{"formula": "Ca2 Cl8 Mn1 Sn1", "sg": "P2/m, monoclinic", "xc": "HSE06", "max abs(m) in Mn atomic spheres [μ_B]": 4.51}